- barium telluride (Ba2Te3) (I41md), (110) surface plane, 7.0 Å film: WC ionization energy 4.04 eV
- ScGe2SbTe5 (P3m1), neutral Sb vacancy, 36-atom cell, from the pure elements: LDA (remark: doubtful: it includes the strain energy of another functional's geometry) E_form 1.49 eV
- magnesium zinc oxide (Mg2ZnO3) (P-3m1), (10-10) surface plane, 10.4 Å film: PBEsol CBM depth below vacuum 3.86 eV
- Mg3H4O5 (P-3m1), neutral H vacancy (site 1 of 2), 48-atom cell: HSE06 calculated largest energy gap near the Fermi level 3.769 eV, calculated highest occupied to lowest unoccupied eigenvalue gap 1.688 eV, net spin magnetisation per cell 1 μ_B, highest spin magnetic moment among all atomic sites 0.666 μ_B
- BiSbSe2Te (R3m), two-dimensional crystal, 2 layers: revPBE+D3(BJ) cleavage energy 0.66 J/m^2
- Zr3Hf3N4O6 (Cm), neutral Zr vacancy (site 3 of 3), 32-atom cell, from the pure elements: r2SCAN E_form 13.54 eV
- ordered Sn0.5Ge0.5O2 (I41md): rigid-ion Morse (force field) mean atomic volume 10.7 Å3/atom
- Sb2SSeI2 (P21/m), Ti on the Sb site (3-fold site), 1 in 8: MACE-MPA-0+D3(BJ) (machine-learned potential) substitution energy -1.65 eV
- wurtzite ZnTe (P63mc), (11-20) surface, 10.7 Å film: PBEsol ionization energy 5.29 eV [experiment: ZnTe (phase not stated): ionisation energy = 5.76 eV (photothreshold)]
- ZnMgSSe (P3m1): PBE+D3(BJ)+U calculated band gap Eg 1.90 eV
- MoTe4Br (P-1): PBE+D3(BJ) mean atomic volume 28.8 Å3/atom
- ZrHfSiN4 (I212121): PBEsol0 calculated band gap Eg 3.18 eV
- strontium calcium bismuth oxide (Sr2Ca2Bi2O) (Imm2), (100) surface plane, 9.6 Å film: PBE+D3 CBM depth below vacuum 1.84 eV
- CdHgZn2P2BrCl (Cm): r2SCAN (remark: doubtful: it includes the strain energy of another functional's geometry) enthalpy of formation -0.52 eV atom⁻¹
- Ca-Mn-Pb compound CaMn2Pb2 (I4/mmm), (100) surface plane, 9.0 Å film: PBE (remark: not the ground state) calculated band gap Eg 0.00 eV
- YBiO2Te (I4mm): PBEsol calculated minimum direct band gap 1.546 eV